Calculated properties

Calculations on Ga₂PAs (space group Cm) ((010) in-plane biaxial strain of +1.2%) with MACE-MPA-0 (machine-learned potential) yield a mean atomic volume of 23 Å³/atom.
With PBE+D3(BJ), we obtain for Mo₂WTaSe₈ (space group P6̄m2) ((112̄0) in-plane biaxial strain of -0.5%) a (112̄0) out-of-plane strain of 0.164 %.